Relaxed structures from a DFT study of these cases:
- a Si vacancy with added H near the interface of SiO2 on 4H-SiC(11-20)
- a Si vacancy near the interface of SiO2 on 4H-SiC(11-20)

They can include metastable forms and reference structures, such as a clean host or a free molecule. Learned potentials proposed many of the starting structures, and made any amorphous part.

A periodic cell (C80H5O57Si105, charge +1), relaxed in r2SCAN:
247
Lattice="10.6618 0 0 0 10.0772 0 0.455 0.5969 26.1351" pbc="T T T"
C 8.102 2.119 0.523
Si 2.802 0.162 0.619
C 2.821 2.083 0.587
C 6.416 9.525 0.613
Si 8.117 0.217 0.71
Si 4.569 5.194 0.716
C 4.55 7.083 0.661
C 10.048 7.227 0.741
Si 6.34 7.63 0.658
Si 1.017 2.637 0.764
Si 6.329 2.73 0.766
C 0.93 4.534 0.778
C 6.334 4.601 0.815
Si 9.92 5.358 0.783
C 1.085 9.519 0.757
Si 1.173 7.674 0.886
Si 9.019 2.734 2.133
Si 0.123 0.176 2.221
Si 5.446 0.155 2.158
Si 3.695 2.673 2.182
C 3.683 4.556 2.24
C 7.268 7.113 2.221
Si 3.717 7.717 2.248
Si 9.044 7.776 2.23
C 3.673 9.621 2.197
C 9.011 9.663 2.229
C 5.46 2.043 2.258
C 0.117 2.06 2.262
C 9.025 4.625 2.272
Si 1.91 5.167 2.285
Si 7.247 5.229 2.304
C 1.98 7.037 2.373
Si 2.799 0.171 3.745
C 2.793 2.063 3.742
C 8.132 2.092 3.723
C 6.355 9.62 3.726
Si 8.125 0.199 3.755
Si 1.011 2.683 3.791
Si 6.35 2.686 3.779
C 1.015 4.565 3.821
C 6.348 4.576 3.815
Si 4.576 5.203 3.778
Si 9.911 5.218 3.805
C 4.609 7.103 3.778
C 9.913 7.118 3.786
Si 1.034 7.723 3.821
Si 6.377 7.736 3.761
C 1.025 9.613 3.766
Si 0.132 0.17 5.305
Si 5.462 0.169 5.281
C 0.127 2.061 5.328
C 5.462 2.062 5.318
Si 3.683 2.685 5.289
Si 9.017 2.694 5.289
C 3.686 4.575 5.32
C 9.016 4.582 5.342
Si 1.913 5.206 5.336
Si 7.24 5.212 5.333
C 7.251 7.107 5.313
Si 3.698 7.727 5.306
Si 9.021 7.737 5.313
C 3.686 9.615 5.295
C 9.012 9.627 5.303
C 1.92 7.101 5.352
Si 2.797 0.168 6.834
Si 8.125 0.173 6.837
C 2.794 2.063 6.837
C 8.125 2.068 6.84
C 4.582 7.102 6.847
Si 6.356 7.73 6.84
C 6.349 9.617 6.835
Si 1.017 2.686 6.86
Si 6.348 2.688 6.853
C 1.022 4.575 6.878
C 6.352 4.577 6.87
Si 4.576 5.208 6.852
Si 9.918 5.216 6.863
C 9.913 7.107 6.859
Si 1.028 7.73 6.868
C 1.018 9.617 6.855
C 5.455 2.063 8.396
C 10.788 2.065 8.412
Si 3.676 2.684 8.375
Si 9.015 2.685 8.383
C 3.685 4.573 8.393
C 9.015 4.574 8.41
Si 1.912 5.209 8.406
Si 7.242 5.212 8.398
C 1.915 7.104 8.408
C 7.248 7.105 8.387
Si 3.692 7.725 8.376
Si 9.021 7.728 8.385
C 3.68 9.613 8.382
C 9.013 9.616 8.384
Si 5.455 10.245 8.374
Si 10.79 10.248 8.39
C 2.785 2.057 9.911
C 8.113 2.055 9.914
Si 6.337 2.685 9.938
C 6.347 4.573 9.925
Si 4.574 5.203 9.925
Si 9.941 5.227 9.948
C 4.586 7.095 9.907
C 9.922 7.107 9.933
Si 1.036 7.734 9.939
Si 6.356 7.728 9.912
C 1.01 9.621 9.941
C 6.337 9.616 9.923
Si 2.789 10.242 9.919
Si 8.112 10.234 9.912
Si 1.012 2.687 9.954
C 1.032 4.576 9.961
C 8.897 4.505 11.321
Si 3.668 2.674 11.439
Si 3.708 7.711 11.437
Si 9.027 7.723 11.447
C 5.443 2.065 11.487
C 10.777 2.081 11.527
Si 9 2.655 11.47
C 3.708 4.557 11.464
Si 1.953 5.205 11.481
Si 7.208 5.222 11.485
C 1.933 7.098 11.468
C 7.263 7.108 11.453
C 3.674 9.598 11.463
C 8.999 9.627 11.466
Si 5.437 10.253 11.461
Si 10.779 10.253 11.478
C 2.747 2.015 12.931
C 4.647 7.037 12.915
C 8.072 2.044 12.98
Si 6.322 2.692 13.043
C 6.359 4.574 13.024
Si 4.59 5.156 13.017
C 9.938 7.327 13.043
Si 1.117 7.704 13.035
Si 6.373 7.754 12.967
C 0.974 9.611 13.028
C 6.296 9.636 12.998
Si 2.776 10.216 13.003
Si 8.069 10.232 12.997
Si 1.04 2.724 13.075
C 1.22 4.598 13.077
H 10.861 4.98 13.096
Si 8.993 2.763 14.376
Si 3.867 7.683 14.421
Si 3.576 2.588 14.464
C 8.991 4.64 14.474
Si 7.267 5.331 14.484
C 7.242 7.186 14.52
C 3.72 9.523 14.5
C 8.966 9.601 14.497
Si 10.689 10.226 14.537
C 5.368 2.038 14.587
C 10.723 2.052 14.585
C 3.758 4.49 14.617
Si 2.053 5.316 14.625
C 2.091 7.205 14.556
Si 8.988 7.731 14.583
Si 5.45 10.224 14.601
H 8.457 9.971 15.397
H 2.875 2.078 15.657
O 0.98 5.063 15.817
Si 10.05 5.366 15.848
O 4.751 7.26 15.761
O 3.059 9.487 15.822
O 8.425 2.42 15.896
O 5.495 2.684 15.895
O 6.448 5.015 15.862
O 9.722 6.969 15.863
O 0.561 9.467 15.876
O 6.19 9.471 15.86
O 0.311 2.448 15.989
Si 5.013 4.277 16.019
Si 6.28 7.825 16.011
Si 1.788 8.41 15.989
Si 9.643 2.857 16.914
O 9.563 4.484 17.132
O 4.373 4.611 17.445
O 6.945 7.477 17.444
O 1.661 7.593 17.358
O 9.602 2.135 18.316
Si 7.172 8.116 18.938
Si 4.562 4.272 19.012
Si 1.74 7.782 18.965
O 8.617 8.863 18.968
O 5.864 9.051 19.149
O 3.32 8.028 19.212
O 4 2.806 19.293
O 0.64 8.911 19.348
O 6.13 4.311 19.37
O 3.714 10.425 19.622
O 1.407 6.464 19.848
Si 9.302 2.129 19.907
O 3.757 5.321 19.91
Si 4.413 9.018 19.862
Si 9.845 9.21 19.995
O 1.707 1.986 20.244
O 7.753 2.434 20.196
O 7.206 7.074 20.161
Si 3.299 1.737 20.251
O 9.712 0.674 20.415
O 10.172 3.219 20.714
Si 6.871 3.689 20.674
Si 2.473 5.696 20.813
Si 0.989 2.974 21.305
O 7.746 4.855 21.349
O 1.757 4.389 21.411
O 9.73 8.42 21.389
O 4.604 8.639 21.418
Si 7.186 6.342 21.607
O 3.709 1.775 21.81
O 5.785 3.255 21.764
O 3.024 6.608 22.036
O 5.667 6.352 22.179
Si 4.419 7.362 22.394
Si 4.991 2.202 22.675
O 8.128 6.997 22.743
O 0.998 2.294 22.785
Si 8.996 8.356 22.82
O 5.901 0.921 22.981
O 7.995 9.578 23.133
Si 7.191 0.662 23.919
O 8.076 2.027 23.93
O 4.42 7.893 23.916
O 10.142 8.281 23.967
O 4.533 2.887 24.051
O 10.04 3.778 24.051
Si 0.854 3.129 24.162
O 2.222 4.016 24.341
O 7.588 4.563 24.436
Si 8.642 3.306 24.742
Si 3.635 3.666 25.123
Si 3.964 8.353 25.381
Si 10.306 8.982 25.405
O 6.475 10.473 25.38
O 4.315 5.096 25.533
Si 7.765 5.798 25.503
O 7.448 7.422 25.466
O 0.973 9.955 25.53
O 3.873 9.992 25.484
O 9.153 10.117 25.528
O 0.756 2.45 25.637
H 6.012 2.882 25.741
O 9.374 5.652 25.686
O 2.476 7.743 25.707
H 1.911 5.529 26.042

A periodic cell (C80H5O57Si105, charge +2, net moment 1 μB), relaxed in r2SCAN:
247
Lattice="10.6618 0 0 0 10.0772 0 0.455 0.5969 26.1351" pbc="T T T"
C 8.097 2.125 0.515
Si 2.818 0.194 0.605
C 2.823 2.101 0.577
C 6.42 9.527 0.601
Si 8.116 0.23 0.706
Si 1.016 2.642 0.749
Si 4.566 5.201 0.705
C 4.543 7.092 0.651
C 10.036 7.226 0.741
Si 6.337 7.632 0.651
C 1.076 9.539 0.722
Si 6.322 2.735 0.753
C 0.925 4.541 0.771
C 6.33 4.607 0.802
Si 9.907 5.348 0.776
Si 1.153 7.64 0.891
Si 5.448 0.163 2.15
Si 9.008 2.731 2.123
C 5.457 2.05 2.25
Si 3.693 2.684 2.178
C 3.68 4.569 2.232
C 7.261 7.112 2.217
Si 3.72 7.726 2.24
Si 9.029 7.773 2.24
C 3.666 9.628 2.185
C 9.009 9.662 2.226
Si 0.106 0.172 2.256
C 0.12 2.054 2.25
C 9.022 4.622 2.263
Si 1.903 5.166 2.281
Si 7.237 5.227 2.296
C 1.979 7.052 2.373
Si 2.803 0.179 3.745
C 2.792 2.07 3.736
C 8.13 2.093 3.715
C 6.35 9.622 3.717
Si 8.119 0.203 3.762
Si 1.012 2.685 3.79
Si 6.344 2.691 3.775
C 1.011 4.57 3.813
C 6.344 4.579 3.807
Si 4.571 5.21 3.777
Si 9.901 5.216 3.803
C 4.604 7.108 3.771
C 9.909 7.119 3.781
Si 1.028 7.723 3.833
Si 6.372 7.737 3.761
C 1.026 9.614 3.764
Si 0.127 0.177 5.317
Si 5.461 0.174 5.284
C 0.125 2.066 5.323
C 5.461 2.066 5.312
Si 3.682 2.692 5.29
Si 9.011 2.701 5.288
C 3.684 4.58 5.315
C 9.013 4.585 5.33
Si 1.91 5.208 5.339
Si 7.235 5.214 5.332
C 7.247 7.11 5.308
Si 3.696 7.731 5.308
Si 9.017 7.738 5.318
C 3.686 9.62 5.29
C 9.009 9.629 5.297
C 1.918 7.104 5.35
Si 2.797 0.174 6.838
Si 8.124 0.178 6.844
C 2.792 2.068 6.832
C 8.124 2.071 6.837
C 4.58 7.107 6.843
Si 6.355 7.733 6.844
C 6.348 9.621 6.831
Si 1.015 2.694 6.863
Si 6.346 2.694 6.851
C 1.018 4.58 6.873
C 6.349 4.582 6.866
Si 4.573 5.213 6.853
Si 9.907 5.216 6.861
C 9.91 7.111 6.853
Si 1.025 7.733 6.873
C 1.018 9.622 6.851
C 5.454 2.067 8.393
C 10.786 2.072 8.409
Si 3.675 2.693 8.373
Si 9.012 2.697 8.384
C 3.681 4.58 8.39
C 9.018 4.584 8.397
Si 1.908 5.215 8.408
Si 7.243 5.215 8.397
C 1.915 7.11 8.405
C 7.247 7.109 8.383
Si 3.691 7.731 8.378
Si 9.022 7.732 8.388
C 3.682 9.619 8.38
C 9.013 9.62 8.38
Si 5.457 10.25 8.378
Si 10.789 10.255 8.395
C 2.782 2.065 9.908
C 8.113 2.059 9.921
Si 6.343 2.696 9.928
C 6.341 4.581 9.93
Si 4.573 5.213 9.922
Si 9.926 5.226 9.939
C 4.587 7.104 9.905
C 9.922 7.11 9.924
Si 1.032 7.738 9.94
Si 6.361 7.731 9.916
C 1.012 9.629 9.938
C 6.343 9.619 9.922
Si 2.789 10.249 9.921
Si 8.119 10.245 9.916
Si 1.007 2.699 9.954
C 1.028 4.584 9.958
C 8.913 4.516 11.328
Si 3.664 2.693 11.428
Si 3.706 7.72 11.435
C 5.437 2.067 11.482
C 10.772 2.088 11.528
Si 8.996 2.674 11.472
C 3.699 4.572 11.465
Si 1.935 5.223 11.485
Si 7.225 5.223 11.472
C 1.935 7.112 11.467
C 7.271 7.109 11.451
Si 9.046 7.727 11.456
C 3.68 9.61 11.464
C 9.005 9.628 11.456
Si 5.443 10.25 11.459
Si 10.784 10.261 11.484
C 2.747 2.043 12.921
C 4.651 7.049 12.917
C 8.063 2.031 13.009
Si 6.33 2.701 12.996
C 6.359 4.568 13.033
Si 4.592 5.171 13.008
C 9.96 7.311 13.019
Si 1.102 7.749 13.024
Si 6.39 7.738 12.967
C 1.011 9.635 13.023
C 6.309 9.628 12.997
Si 2.776 10.246 12.995
Si 8.091 10.216 12.996
Si 1.017 2.74 13.075
C 1.188 4.617 13.086
H 10.823 5.009 13.108
Si 3.54 2.63 14.44
Si 8.977 2.713 14.443
Si 3.882 7.684 14.429
Si 7.273 5.304 14.505
C 7.257 7.157 14.52
C 3.724 9.557 14.516
C 8.984 9.571 14.491
Si 10.703 10.221 14.527
C 5.36 2.024 14.64
C 10.728 2.04 14.59
C 3.748 4.506 14.613
C 8.958 4.556 14.594
Si 2.029 5.343 14.625
C 2.1 7.233 14.553
Si 9.017 7.703 14.562
Si 5.503 10.194 14.603
H 8.498 9.96 15.395
H 2.888 2.094 15.651
O 0.986 5.073 15.835
O 4.764 7.264 15.766
O 3.07 9.513 15.811
O 5.525 2.681 15.861
O 6.429 4.993 15.88
Si 10.044 5.327 15.905
O 9.723 6.932 15.862
O 6.221 9.449 15.867
O 0.571 9.482 15.881
O 8.457 2.317 15.969
O 0.341 2.447 15.985
Si 4.977 4.31 16.017
Si 6.311 7.799 16.014
Si 1.79 8.425 15.99
Si 9.687 2.809 16.951
O 9.605 4.433 17.202
O 4.333 4.573 17.445
O 1.68 7.612 17.36
O 6.955 7.453 17.455
O 9.689 2.071 18.347
Si 7.175 8.11 18.944
Si 4.55 4.253 19.018
Si 1.743 7.783 18.971
O 8.621 8.853 18.976
O 5.864 9.047 19.138
O 3.326 8.005 19.227
O 4.015 2.778 19.291
O 6.121 4.317 19.355
O 0.645 8.913 19.36
O 3.698 10.404 19.629
O 1.399 6.459 19.843
Si 9.314 2.104 19.919
O 3.74 5.294 19.916
Si 4.418 9.006 19.862
Si 9.846 9.199 20.005
O 7.76 2.438 20.147
Si 3.293 1.721 20.249
O 1.705 1.99 20.241
O 7.195 7.08 20.179
O 9.689 0.651 20.466
Si 6.877 3.685 20.647
O 10.161 3.2 20.743
Si 2.459 5.692 20.812
Si 0.987 2.97 21.307
O 7.743 4.847 21.34
O 1.74 4.392 21.425
O 9.734 8.388 21.391
O 4.623 8.629 21.418
Si 7.179 6.33 21.613
O 5.796 3.237 21.739
O 3.702 1.77 21.81
O 3.02 6.607 22.032
O 5.663 6.335 22.195
Si 4.418 7.352 22.387
Si 4.992 2.202 22.657
O 1.008 2.285 22.789
O 8.121 6.982 22.758
Si 8.992 8.339 22.813
O 5.895 0.916 22.975
O 8.002 9.568 23.143
Si 7.187 0.659 23.902
O 8.076 2.021 23.924
O 4.407 7.892 23.912
O 4.537 2.898 24.035
O 10.04 3.781 24.049
O 10.144 8.274 23.969
Si 0.856 3.134 24.149
O 2.217 4.029 24.34
O 7.584 4.562 24.428
Si 8.639 3.306 24.726
Si 3.639 3.68 25.101
Si 3.961 8.361 25.37
Si 10.274 8.953 25.408
O 6.478 10.467 25.371
O 4.31 5.11 25.522
Si 7.761 5.803 25.486
O 7.451 7.431 25.462
O 3.857 10.002 25.474
O 9.188 10.141 25.53
O 0.762 2.446 25.625
O 0.973 9.964 25.566
H 6.008 2.88 25.73
O 9.371 5.665 25.671
O 2.457 7.771 25.701
H 1.905 5.528 26.031

A periodic cell (C80H5O57Si105, charge +2, net moment 1 μB), relaxed in r2SCAN:
247
Lattice="10.6618 0 0 0 10.0772 0 0.455 0.5969 26.1351" pbc="T T T"
C 8.1 2.12 0.515
Si 2.823 0.189 0.605
C 2.826 2.096 0.577
C 6.424 9.522 0.6
Si 8.119 0.226 0.707
Si 1.019 2.636 0.747
Si 4.569 5.196 0.705
C 4.546 7.087 0.652
C 10.038 7.221 0.741
Si 6.34 7.627 0.652
C 1.079 9.537 0.72
Si 6.325 2.731 0.753
C 0.928 4.535 0.77
C 6.333 4.603 0.802
Si 9.91 5.341 0.777
Si 1.155 7.631 0.89
Si 9.011 2.725 2.124
Si 5.451 0.157 2.151
C 0.124 2.047 2.249
C 5.46 2.045 2.25
Si 3.696 2.679 2.178
C 3.683 4.564 2.232
C 7.264 7.108 2.217
Si 3.724 7.721 2.241
Si 9.031 7.768 2.242
C 3.67 9.623 2.185
C 9.011 9.656 2.227
Si 0.108 0.165 2.258
C 9.025 4.617 2.264
Si 1.906 5.16 2.28
Si 7.24 5.222 2.297
C 1.981 7.048 2.373
Si 2.806 0.173 3.745
C 2.796 2.064 3.735
C 8.134 2.088 3.715
C 6.353 9.617 3.718
Si 8.121 0.198 3.763
Si 1.016 2.679 3.79
Si 6.348 2.685 3.775
C 1.014 4.564 3.812
C 6.347 4.574 3.807
Si 4.575 5.204 3.777
Si 9.905 5.21 3.804
C 4.606 7.103 3.771
C 9.912 7.114 3.782
Si 1.031 7.718 3.833
Si 6.375 7.732 3.762
C 1.029 9.609 3.765
Si 0.13 0.171 5.317
Si 5.464 0.169 5.285
C 0.128 2.06 5.322
C 5.465 2.06 5.312
Si 3.686 2.686 5.29
Si 9.015 2.695 5.288
C 3.687 4.575 5.314
C 9.016 4.58 5.33
Si 1.914 5.203 5.339
Si 7.239 5.209 5.332
C 7.249 7.105 5.309
Si 3.699 7.726 5.308
Si 9.019 7.732 5.319
C 3.688 9.614 5.29
C 9.012 9.624 5.298
C 1.921 7.098 5.35
Si 2.799 0.169 6.837
Si 8.126 0.172 6.844
C 2.795 2.063 6.832
C 8.127 2.065 6.836
C 4.583 7.102 6.844
Si 6.357 7.727 6.844
C 6.351 9.615 6.832
Si 1.019 2.688 6.862
Si 6.349 2.688 6.852
C 1.021 4.575 6.872
C 6.352 4.576 6.866
Si 4.577 5.207 6.853
Si 9.911 5.211 6.86
C 9.913 7.105 6.855
Si 1.028 7.728 6.873
C 1.021 9.616 6.852
C 5.456 2.062 8.393
C 10.789 2.066 8.408
Si 3.678 2.687 8.373
Si 9.015 2.69 8.383
C 3.684 4.574 8.389
C 9.02 4.577 8.395
Si 1.911 5.21 8.406
Si 7.245 5.21 8.396
C 1.917 7.105 8.405
C 7.249 7.103 8.385
Si 3.693 7.726 8.378
Si 9.025 7.726 8.391
C 3.683 9.614 8.38
C 9.016 9.613 8.382
Si 5.459 10.244 8.378
Si 10.791 10.249 8.395
C 8.113 2.049 9.915
C 2.785 2.06 9.907
Si 6.345 2.689 9.929
C 6.343 4.575 9.927
Si 4.576 5.207 9.921
Si 9.93 5.22 9.937
C 4.589 7.098 9.906
C 9.924 7.104 9.931
Si 1.034 7.733 9.941
Si 6.362 7.726 9.917
C 1.014 9.624 9.939
C 6.343 9.613 9.923
Si 2.791 10.244 9.92
Si 8.12 10.236 9.916
Si 1.011 2.693 9.953
C 1.031 4.579 9.956
C 8.908 4.499 11.31
Si 3.667 2.687 11.428
Si 3.707 7.717 11.436
C 5.441 2.065 11.483
C 10.775 2.083 11.525
Si 8.997 2.664 11.463
C 3.703 4.567 11.464
Si 1.941 5.218 11.481
Si 7.226 5.218 11.473
C 1.935 7.108 11.469
C 7.273 7.104 11.454
Si 9.044 7.723 11.462
C 3.681 9.606 11.464
C 9.006 9.624 11.461
Si 5.444 10.249 11.46
Si 10.785 10.257 11.483
C 2.749 2.036 12.922
C 4.653 7.047 12.917
C 8.069 2.038 13.002
Si 6.33 2.699 13.006
C 6.363 4.57 13.031
Si 4.595 5.168 13.008
C 9.955 7.314 13.043
Si 1.105 7.74 13.03
Si 6.39 7.742 12.968
C 1.004 9.63 13.025
C 6.31 9.631 12.997
Si 2.777 10.239 12.996
Si 8.09 10.222 12.999
Si 1.023 2.737 13.071
C 1.194 4.613 13.08
H 10.83 5.004 13.096
Si 3.548 2.622 14.444
Si 8.987 2.736 14.422
Si 3.882 7.684 14.428
Si 7.273 5.318 14.503
C 7.254 7.17 14.525
C 3.724 9.552 14.512
C 8.979 9.588 14.5
Si 10.701 10.226 14.53
C 5.366 2.029 14.626
C 10.73 2.048 14.588
C 3.75 4.503 14.612
C 8.972 4.591 14.574
Si 2.034 5.34 14.623
C 2.102 7.231 14.554
Si 9.011 7.721 14.579
Si 5.495 10.202 14.602
H 8.489 9.984 15.399
H 2.888 2.09 15.653
O 0.986 5.081 15.831
O 4.761 7.265 15.768
O 3.072 9.511 15.811
O 8.452 2.363 15.948
O 5.522 2.684 15.863
O 6.434 4.999 15.876
Si 10.048 5.349 15.903
O 9.722 6.953 15.877
O 0.573 9.485 15.881
O 6.212 9.458 15.868
O 0.338 2.455 15.982
Si 4.985 4.305 16.015
Si 6.304 7.809 16.017
Si 1.792 8.426 15.99
Si 9.681 2.83 16.942
O 9.605 4.452 17.195
O 4.341 4.578 17.444
O 1.681 7.612 17.36
O 6.952 7.461 17.455
O 9.67 2.084 18.334
Si 7.176 8.115 18.944
Si 4.554 4.252 19.015
Si 1.747 7.782 18.97
O 8.623 8.856 18.975
O 5.866 9.053 19.144
O 3.331 8 19.227
O 4.031 2.77 19.285
O 6.125 4.322 19.359
O 0.65 8.914 19.358
O 3.688 10.399 19.63
O 1.4 6.46 19.843
Si 9.312 2.11 19.911
O 3.736 5.283 19.915
Si 4.418 9.006 19.863
Si 9.85 9.202 20
Si 3.297 1.723 20.244
O 1.711 2.004 20.233
O 7.759 2.438 20.152
O 7.199 7.082 20.177
O 9.698 0.658 20.452
Si 6.879 3.687 20.649
O 10.162 3.205 20.732
Si 2.459 5.691 20.812
Si 0.986 2.974 21.303
O 7.748 4.849 21.34
O 1.734 4.398 21.432
O 9.737 8.397 21.39
O 4.623 8.631 21.42
Si 7.184 6.331 21.61
O 5.799 3.24 21.744
O 3.706 1.771 21.805
O 3.024 6.606 22.03
O 5.668 6.336 22.192
Si 4.421 7.352 22.386
Si 4.994 2.201 22.656
O 1.006 2.284 22.783
O 8.127 6.983 22.755
Si 8.996 8.341 22.811
O 5.897 0.914 22.974
O 8.005 9.567 23.145
Si 7.188 0.658 23.902
O 8.078 2.018 23.925
O 4.411 7.888 23.912
O 4.539 2.893 24.036
O 10.043 3.778 24.05
O 10.148 8.272 23.968
Si 0.859 3.13 24.146
O 2.22 4.024 24.339
O 7.588 4.559 24.428
Si 8.642 3.303 24.726
Si 3.642 3.676 25.101
Si 3.965 8.356 25.37
Si 10.275 8.948 25.409
O 6.48 10.464 25.371
O 4.313 5.105 25.522
Si 7.764 5.798 25.486
O 7.455 7.427 25.462
O 3.861 9.997 25.475
O 9.194 10.139 25.531
O 0.766 2.44 25.622
O 0.979 9.955 25.567
H 6.011 2.876 25.73
O 9.374 5.661 25.671
O 2.46 7.765 25.7
H 1.907 5.522 26.03

A periodic cell (C80H5O57Si105, charge +1), relaxed in r2SCAN:
247
Lattice="10.6618 0 0 0 10.0772 0 0.455 0.5969 26.1351" pbc="T T T"
C 8.098 2.116 0.523
Si 2.798 0.159 0.619
C 2.814 2.08 0.587
C 6.412 9.52 0.611
Si 8.113 0.213 0.711
Si 4.565 5.189 0.715
C 4.546 7.078 0.655
C 10.045 7.222 0.744
Si 6.338 7.624 0.656
Si 1.01 2.632 0.763
Si 6.324 2.725 0.764
C 0.926 4.529 0.78
C 6.33 4.596 0.816
Si 9.916 5.353 0.787
C 1.082 9.514 0.759
Si 1.172 7.669 0.885
Si 9.014 2.729 2.135
Si 5.441 0.149 2.156
Si 0.119 0.17 2.222
Si 3.69 2.668 2.181
C 3.678 4.551 2.239
C 7.263 7.107 2.22
Si 3.712 7.711 2.245
Si 9.04 7.77 2.236
C 3.668 9.615 2.195
C 9.007 9.657 2.231
C 5.455 2.037 2.256
C 0.111 2.053 2.26
C 9.021 4.62 2.276
Si 1.905 5.16 2.286
Si 7.242 5.223 2.306
C 1.975 7.03 2.373
Si 2.793 0.163 3.743
C 2.787 2.056 3.74
C 8.127 2.085 3.724
C 6.35 9.613 3.724
Si 8.12 0.191 3.756
Si 1.005 2.676 3.789
Si 6.344 2.679 3.778
C 1.01 4.557 3.82
C 6.343 4.569 3.816
Si 4.571 5.196 3.779
Si 9.904 5.21 3.813
C 4.604 7.095 3.775
C 9.907 7.111 3.797
Si 1.028 7.715 3.823
Si 6.372 7.729 3.76
C 1.02 9.605 3.766
Si 0.125 0.161 5.304
Si 5.456 0.161 5.278
C 0.12 2.052 5.325
C 5.456 2.054 5.316
Si 3.677 2.677 5.287
Si 9.01 2.688 5.291
C 3.681 4.567 5.32
Si 1.905 5.196 5.335
Si 7.236 5.203 5.336
C 7.244 7.099 5.312
Si 3.69 7.717 5.304
Si 9.014 7.728 5.329
C 3.68 9.606 5.292
C 9.005 9.618 5.305
C 9.013 4.576 5.351
C 1.911 7.092 5.356
Si 2.788 0.158 6.83
Si 8.12 0.163 6.838
C 2.787 2.053 6.834
C 8.12 2.061 6.843
Si 6.341 2.679 6.85
C 4.573 7.092 6.846
Si 6.35 7.72 6.837
C 6.343 9.608 6.831
Si 1.01 2.676 6.855
C 1.016 4.564 6.874
C 6.35 4.568 6.874
Si 4.574 5.198 6.852
Si 9.905 5.204 6.884
C 9.902 7.099 6.89
Si 1.016 7.718 6.874
C 1.011 9.606 6.853
C 5.448 2.052 8.392
C 10.777 2.05 8.405
Si 3.671 2.673 8.369
Si 9.007 2.686 8.381
C 3.688 4.561 8.396
C 9.016 4.575 8.446
Si 1.912 5.196 8.393
Si 7.238 5.2 8.401
C 1.893 7.09 8.416
C 7.241 7.092 8.38
Si 3.672 7.713 8.369
Si 9.011 7.717 8.432
C 3.672 9.601 8.376
C 9.005 9.606 8.387
Si 5.448 10.235 8.366
Si 10.781 10.233 8.386
C 2.774 2.041 9.904
C 8.105 2.069 9.919
Si 1.006 2.664 9.937
Si 6.324 2.675 9.931
C 1.025 4.555 9.926
Si 4.565 5.194 9.934
C 4.573 7.084 9.888
Si 6.336 7.713 9.886
C 1.004 9.6 9.934
C 6.333 9.607 9.912
Si 2.781 10.225 9.911
Si 8.109 10.236 9.905
C 6.365 4.558 9.952
Si 9.94 5.201 9.975
C 9.899 7.091 10.037
Si 1.014 7.716 9.959
Si 3.644 2.668 11.431
C 7.199 7.075 11.409
Si 3.715 7.698 11.417
C 8.982 9.628 11.443
Si 5.428 10.238 11.442
C 10.76 2.032 11.507
C 5.418 2.051 11.475
Si 8.999 2.626 11.451
C 3.642 4.547 11.479
Si 1.862 5.192 11.46
Si 7.257 5.189 11.482
C 1.954 7.081 11.461
C 3.669 9.59 11.456
Si 10.774 10.208 11.468
C 9.149 4.583 11.619
Si 8.925 7.739 11.574
C 2.715 2.041 12.926
C 9.929 4.728 12.907
C 4.625 7.02 12.904
Si 6.334 7.717 12.923
C 8.048 2.034 12.954
Si 6.296 2.669 13.022
C 6.347 4.541 12.983
C 0.818 4.626 12.986
Si 4.57 5.148 12.993
C 1.018 9.594 13.014
C 6.289 9.614 12.976
Si 2.781 10.226 12.998
Si 8.058 10.227 12.955
Si 0.975 2.663 13.055
Si 1.302 7.749 13.064
H 10.702 7.058 13.249
Si 8.965 7.688 14.139
C 9.177 4.6 14.181
Si 8.966 2.667 14.368
Si 7.3 5.278 14.382
C 7.249 7.128 14.437
Si 3.927 7.665 14.449
C 9.003 9.524 14.375
Si 3.558 2.579 14.457
C 3.737 9.51 14.506
Si 10.704 10.168 14.513
C 5.348 2.022 14.564
C 10.691 1.995 14.595
C 3.713 4.48 14.573
Si 1.992 5.322 14.604
C 2.183 7.183 14.594
Si 5.465 10.206 14.588
H 8.523 9.741 15.336
O 9.81 6.918 15.385
H 2.845 2.072 15.643
Si 10.069 5.334 15.683
O 6.519 4.925 15.769
O 0.995 5.029 15.839
O 4.843 7.242 15.762
O 6.264 9.449 15.813
O 3.068 9.475 15.827
O 8.362 2.456 15.873
O 5.434 2.671 15.882
O 0.561 9.431 15.866
O 10.91 2.445 15.992
Si 5.029 4.283 15.977
Si 6.382 7.803 15.965
Si 1.802 8.391 15.991
Si 9.578 2.926 16.883
O 9.469 4.566 16.983
O 4.452 4.655 17.417
O 7.053 7.456 17.396
O 1.646 7.565 17.353
O 9.525 2.281 18.314
Si 7.217 8.092 18.903
Si 4.597 4.294 18.988
Si 1.749 7.776 18.957
O 8.641 8.874 18.956
O 5.885 8.993 19.094
O 3.32 8.067 19.183
O 3.953 2.861 19.261
O 0.656 8.905 19.34
O 6.161 4.265 19.366
O 3.817 10.465 19.572
O 1.44 6.454 19.843
Si 4.443 9.025 19.826
Si 9.311 2.174 19.915
O 3.823 5.377 19.876
Si 9.866 9.232 19.978
O 7.254 7.051 20.127
Si 3.321 1.744 20.218
O 1.721 1.941 20.236
O 9.761 0.709 20.342
O 7.77 2.417 20.285
O 10.215 3.244 20.71
Si 6.875 3.685 20.704
Si 2.527 5.694 20.79
Si 1.032 2.962 21.289
O 1.847 4.356 21.362
O 7.756 4.856 21.357
O 9.745 8.477 21.388
O 4.617 8.654 21.387
Si 7.214 6.352 21.59
O 3.725 1.774 21.778
O 5.769 3.285 21.785
O 3.056 6.607 22.021
O 5.697 6.387 22.163
Si 4.439 7.383 22.378
Si 4.985 2.204 22.674
O 8.164 7.007 22.717
O 1.019 2.304 22.777
Si 9.01 8.376 22.815
O 5.903 0.928 22.975
O 7.991 9.581 23.134
Si 7.188 0.665 23.92
O 8.075 2.027 23.93
O 4.421 7.911 23.901
O 10.038 3.772 24.042
O 10.149 8.29 23.965
O 4.507 2.869 24.052
Si 0.855 3.132 24.157
O 2.215 4.028 24.342
O 7.588 4.562 24.435
Si 8.642 3.305 24.744
Si 3.626 3.665 25.125
Si 3.962 8.353 25.374
Si 10.304 8.98 25.409
O 6.471 10.471 25.378
O 4.315 5.09 25.53
Si 7.764 5.793 25.506
O 7.446 7.416 25.462
O 0.97 9.953 25.533
O 3.869 9.992 25.482
O 9.149 10.113 25.529
O 0.755 2.449 25.63
H 6.008 2.88 25.737
O 9.373 5.644 25.688
O 2.475 7.741 25.703
H 1.905 5.525 26.044
